Within HSE06 on r2SCAN geometries, a Ga atom (bonded to 4 O; 3.48 Å from the defect) at an O vacancy (charge 0; the missing O was bonded to 1 In, 1 Ga and 1 Zn; nearest metals Zn at 1.5 Å, Ga at 1.7 Å, In at 2.5 Å, In at 3.1 Å and Ga at 3.4 Å) in amorphous InGaZnO_x (In/Ga/Zn molar ratio 3/2/1) (remark: such values missed their lab check; a learned potential made the glass; the sign means little, as η is near 1) is found to have a quadrupole coupling C_Q of ⁷¹Ga of -23.8 MHz.
A Ga atom (bonded to 4 O; 3.89 Å from the defect) at an O vacancy (charge 0; the missing O was bonded to 1 In and 2 Ga; nearest metals Ga at 1.6 Å, In at 1.7 Å, Ga at 1.9 Å, Ga at 3.0 Å and Ga at 3.4 Å) in amorphous In-Ga oxide (In:Ga = 1:2) was studied in DFT-r2SCAN (remark: such values missed their lab check; a learned potential made the glass; the sign means little, as η is near 1), where its quadrupole coupling C_Q of ⁷¹Ga equals -15.5 MHz and its field-gradient asymmetry η equals 0.96.
Within HSE06 on r2SCAN geometries, a Ga atom (bonded to 4 O and 1 H; to 4 O without the defect; 1.71 Å from the defect) at interstitial H (charge -1; as H on metal; nearest metals Ga at 1.6 Å, Ga at 1.7 Å, Ga at 2.8 Å, Ga at 3.0 Å and Ga at 3.1 Å) in amorphous gallium zinc oxide with an atomic Ga:Zn ratio of 5:1 (remark: such values missed their lab check; a learned potential made the glass; usually not the lowest form at this charge) is found to have a quadrupole coupling C_Q of ⁷¹Ga of 17.9 MHz.
A Ga atom (bonded to 5 O; 3.75 Å from the defect) at interstitial H (charge -1; as a hydroxyl; nearest metals Ga at 2.4 Å, Ga at 2.6 Å, Ga at 2.8 Å, Ga at 2.8 Å and Ga at 2.9 Å) in Ga2O3 with an amorphous structure was studied in DFT-r2SCAN (remark: such values missed their lab check; a learned potential made the glass; metals trap two of the electrons), where its quadrupole coupling C_Q of ⁷¹Ga equals 17.1 MHz and its field-gradient asymmetry η equals 0.26.
A Ga atom (bonded to 5 O at 1.83 to 2.18 Å) in amorphous InGaZnO_x (In/Ga/Zn molar ratio 1/4/1) (defect-free, quenched sample 7) was studied in r2SCAN with semicore states (remark: such values missed their lab check; a learned potential made the glass), where its quadrupole coupling C_Q of ⁷¹Ga equals -34.3 MHz.
A Ga atom (bonded to 4 O and 1 H; to 4 O without the defect; 1.80 Å from the defect) at an O vacancy with two H 4.0 and 5.8 Å away (charge +2; as one H on metal and a hydroxyl; the missing O was bonded to 3 Ga; the metals nearest to the vacant site are Ga at 2.1 Å, Ga at 2.2 Å, Ga at 2.6 Å, Ga at 2.8 Å and Ga at 3.0 Å) in amorphous In-Ga oxide (In:Ga = 1:5) was studied in HSE06 on r2SCAN geometries (remark: such values missed their lab check; a learned potential made the glass; includes a lasting rearrangement of the glass), where its quadrupole coupling C_Q of ⁷¹Ga equals -17.7 MHz.
Within HSE06 on r2SCAN geometries, a Ga atom (bonded to 4 O; 3.04 Å from the defect) at an O vacancy holding two H (charge 0; as two H on metals; the missing O was bonded to 3 In and 1 Ga; nearest metals In at 1.9 Å, In at 2.1 Å, Ga at 2.4 Å, In at 2.5 Å and In at 3.9 Å) in amorphous indium gallium oxide with an atomic In:Ga ratio of 1:1 (remark: such values missed their lab check; a learned potential made the glass) is found to have a quadrupole coupling C_Q of ⁷¹Ga of -28.9 MHz.
Within HSE06 on r2SCAN geometries, a Ga atom (neighbours O at 1.83, 1.84 and 1.85 Å; H at 1.52 Å; nearest metal Ga at 2.97 Å; 1.52 Å from the defect) at an O vacancy with one H 3.1 Å away (charge -1; as H on metal; the missing O was bonded to 1 In, 2 Ga and 1 Zn; the metals nearest to the vacant site are Zn at 1.6 Å, In at 2.0 Å, Ga at 2.3 Å, In at 3.2 Å and Ga at 3.4 Å) in amorphous InGaZnO4 of low density (5.24 g/cm³) (remark: such values missed their lab check; a learned potential made the glass; it may ionize in a larger cell; metals trap two of the electrons, and in HSE06 such forms are almost never as stable as charge +1) is found to have a quadrupole coupling C_Q of ⁷¹Ga of -22.1 MHz and a field-gradient asymmetry η of 0.56.
Within DFT-r2SCAN, a Ga atom (with a share of the trapped electrons; neighbours O at 1.84, 1.89 and 1.91 Å; nearest metal In at 2.70 Å; 1.37 Å from the defect) at an O vacancy with one H 3.8 Å away (charge -1; as H on metal; the missing O was bonded to 3 Ga; the metals nearest to the vacant site are Ga at 1.4 Å, In at 2.1 Å, Zn at 2.4 Å, Ga at 3.3 Å and Ga at 3.4 Å) in amorphous In-Ga-Zn oxide (In:Ga:Zn = 1:3:2) (remark: such values missed their lab check; a learned potential made the glass; metals trap two of the electrons, and in HSE06 such forms are almost never as stable as charge +1) is found to have a quadrupole coupling C_Q of ⁷¹Ga of 14.4 MHz and a field-gradient asymmetry η of 0.82.
Within LAK on r2SCAN geometries, a Ga atom (bonded to 5 O; 3.22 Å from the defect) at interstitial H (charge -1; as a hydroxyl; nearest metals Ga at 2.5 Å, In at 2.7 Å, Ga at 2.9 Å, In at 2.9 Å and Ga at 3.1 Å) in amorphous InGaZnO_x (In/Ga/Zn molar ratio 2/3/1) (remark: such values missed their lab check; a learned potential made the glass; metals trap two of the electrons, and in HSE06 such forms are almost never as stable as charge +1) is found to have a quadrupole coupling C_Q of ⁷¹Ga of 14.0 MHz.
A Ga atom (bonded to 4 O; 3.21 Å from the defect) at an O vacancy holding two H (charge 0; as two H on metals; the missing O was bonded to 2 Ga and 1 Zn; nearest metals Ga at 1.7 Å, Ga at 1.9 Å, Zn at 2.0 Å, Zn at 3.0 Å and Ga at 3.1 Å) in amorphous gallium zinc oxide with an atomic Ga:Zn ratio of 2:1 was studied in HSE06 on r2SCAN geometries (remark: such values missed their lab check; a learned potential made the glass), where its quadrupole coupling C_Q of ⁷¹Ga equals -13.1 MHz.
Within HSE06 on r2SCAN geometries, a Ga atom (bonded to 5 O; 3.70 Å from the defect) at an O vacancy with one H 3.9 Å away (charge +1; as H on metal; the missing O was bonded to 1 In and 3 Zn; the metals nearest to the vacant site are Zn at 2.0 Å, Zn at 2.1 Å, Zn at 2.4 Å, In at 2.5 Å and In at 3.0 Å) in amorphous InGaZnO_x (In/Ga/Zn molar ratio 3/1/1) (remark: such values missed their lab check; a learned potential made the glass) is found to have a quadrupole coupling C_Q of ⁷¹Ga of 15.5 MHz.